1. low-density amorphous structure of InGaZnO4 at 5.24 grams per cubic centimetre, H atom (neighbours Zn at 1.72 Å (which has 3 O), In at 1.99 Å (5 O); nearest O at 2.83 and 2.83 Å) at an O vacancy holding one H (charge -1; as H on metal; the missing O was bonded to 2 In and 2 Zn; nearest metals Zn at 2.1 Å, In at 2.2 Å, In at 2.3 Å, Zn at 2.3 Å and Ga at 3.4 Å): LAK on r2SCAN geometries (remark: such values missed their lab check, which had only other elements; a learned potential made the glass; it may ionize in a larger cell; metals trap two of the electrons, and in HSE06 such forms are almost never as stable as charge +1) nuclear quadrupole coupling constant C_Q of ²H 0.056 MHz, asymmetry parameter of the nuclear quadrupole interaction 0.16